Calculated properties

[HSE06 hybrid DFT] zinc-blende GaAs (F-43m), interstitial H, charge 0, spin 1/2, about C3v symmetry, nucleus: As with 4 Ga at 2.44 to 2.45 Å, 8.54 Å from the atom with the most spin, mean of 3 alike (remark: this charge is never the stable one): quadrupole coupling eQVzz/h of ⁷⁵As = -7.71 MHz, field-gradient asymmetry η = 0.27, net spin on the atom (in its Voronoi cell) = 0.010 electrons, net s spin on the atom (in its PAW sphere) = 0.002 electrons, net p spin on the atom (in its PAW sphere) = 0.004 electrons